Calculated properties

| formula | space group | case | method | remark | result |
|---|---|---|---|---|---|
| amorphous InGaZnO4 | - | O atom (neighbours Zn at 2.10 Å (which has 4 O), In at 2.11 Å (4 O), In at 2.28 Å (5 O), In at 2.42 Å (5 O); 2.45 Å from the defect) at an O vacancy (charge 0; the missing O was bonded to 3 In; nearest metals In at 1.7 Å, In at 1.8 Å, In at 2.1 Å, Zn at 3.1 Å and In at 3.2 Å) | LAK ΔSCF on r2SCAN geometries | not checked against measurements; a learned potential made the glass | O 1s core-level binding energy shift relative to the O average in the defect-free film -0.87 eV |
| the gas-phase dissociative ionization e⁻ + MoH(CO)3 → MoH(CO)2⁺ + CO + 2 e⁻ | - | - | r2SCAN-D4//ωB97X-D3(BJ) | not checked against measurements; a ground state's spin is unsure | Eth (thermochemical, 0 K) 9.38 eV |
| non-crystalline Ga-Zn oxide of metal composition Ga:Zn = 2:1 | - | Ga atom (with a share of the trapped electrons; neighbours O at 1.87, 1.87 and 1.98 Å; nearest metal Ga at 2.60 Å; 1.51 Å from the defect) at an O vacancy (charge 0; the missing O was bonded to 2 Ga and 1 Zn; nearest metals Ga at 1.5 Å, Ga at 1.7 Å, Zn at 2.2 Å, Ga at 3.2 Å and Ga at 3.3 Å) | DFT (r2SCAN) | such values missed their lab check; a learned potential made the glass | ⁷¹Ga NMR quadrupolar coupling parameter C_Q 18.2 MHz; electric field gradient asymmetry parameter 0.74 |
| antipolar orthorhombic (Pbca) HfO2 doped with 6.25 cat.% Ce | - | film constrained in plane to the (001) net of the polar phase, biaxially strained by 0%, own lowest-energy orientation, alloy modeled by one Hf30Ce2O64 SQS | DFT (PBEsol) | not checked against measurements | ΔE vs. polar Pca21 film -10.7 meV per formula unit |
| TaN | P-6m2 | WC structure, uniaxial tensile stress along [0001] superimposed on a constant 2 GPa hydrostatic tension, stress and strain measured from the hydrostatically prestressed state | RPBE | - | true tensile stress σ at ε = 1% 6.99 GPa; true tensile stress σ at ε = 2.5% 16.9 GPa; true tensile stress σ at ε = 5% 31.8 GPa; true tensile stress σ at ε = 7.5% 45.1 GPa; true tensile stress σ at ε = 10% 56.8 GPa; true tensile stress σ at ε = 12.5% 67.0 GPa |
| V_O near the a-HfO2/a-InGaZnO4 interface | - | 1.1 Å into the amorphous HfO2 from interface 1, total charge +2, reaction: H in the O vacancy + H on a nearby anion → the vacancy + H2 | DFT (r2SCAN) | one path at one site in one model; only H's modes are counted; not checked against measurements | ZPE(TS) − ZPE(initial state), H isotope -0.089 eV; zero-point energy of the transition state minus that of the reactant state, with deuterium -0.063 eV; ΔZPE‡_rev (H) -0.050 eV; ΔZPE of the reverse barrier with deuterium -0.036 eV; zero-point energy contribution to ΔE of reaction, with hydrogen -0.039 eV; zero-point vibrational energy (ZPVE) correction to the energy of reaction, deuterium case -0.027 eV |
| cyclo[CH(SiI)CHCHCHCH](ads) → C5H5(ads) + SiI(ads) over Si-terminated NiSi2 (111) | - | - | rev-vdW-DF2 | not checked against measurements | surface reaction energy ΔE, each adsorbate in its own cell 0.21 eV |
| interstitial O in a stack of amorphous HfO2 between Pt(111) electrodes | - | 2.9 Å inside the electrode from interface 1, 9.9×10¹³ per cm² | DFT (r2SCAN) | one site in one model | distance from the O atom to its nearest bonded neighbour, Pt 2 angstrom; Bader charge on O -0.81 e |
| the aqueous half-reaction [Cu(OH)2(H2O)3] + e⁻ ⇌ [Cu(OH)2]⁻ + 3 H2O | - | - | LC-ωPBE-D3(BJ)/SMD//B3LYP-D4 with no outer waters and a literature proton hydration energy | the same calculation in ωB97M-V/SMD missed its lab check; the method's mean absolute error on like measurements is 0.44 V | E° vs SHE 0.60 V |
| gaseous ReS⁺ | - | quintet, cation of: rhenium monosulfide | PBE0-D3(BJ)//ωB97X-D3(BJ) | the triplet is spin-contaminated, so the true gap may differ much | triplet–quintet electronic energy gap, E(triplet) − E(quintet) 0.62 eV |
| ML GeSe (structure type: SnS) | - | at +2% strain along the zigzag axis with the other axis held, uniform polarization reversal at fixed lattice, s is the path length over all atoms | r2SCAN+rVV10 | not checked against measurements | polar displacement of the metal atoms along the armchair direction at s = 0.18 Å 0.51 angstrom; polar displacement of the metal atoms along the armchair direction at s = 0.41 Å 0.36 angstrom; polar displacement of the metal atoms along the armchair direction at s = 0.62 Å 0.21 angstrom; polar displacement of the metal atoms along the armchair direction at s = 0.91 Å 0.04 angstrom; polar displacement of the metal atoms along the armchair direction at s = 1.13 Å 0.00 angstrom |
| C in place of one Ti atom 1.3 Å below the Al-terminated Al3Ti(110) surface | - | C relaxes off the site | rev-vdW-DF2 | metastable, as a structure with a displaced host atom lies lower | h_C above the clean-surface top atomic plane -2.49 angstrom; off-site relaxation distance of carbon 1.85 angstrom; distance from the carbon atom to its nearest aluminum neighbor 2.01 angstrom; distance from the carbon atom to its nearest titanium neighbor 2.03 angstrom; Bader charge on C -2.63 e; Δr_max (host atoms) 0.36 angstrom |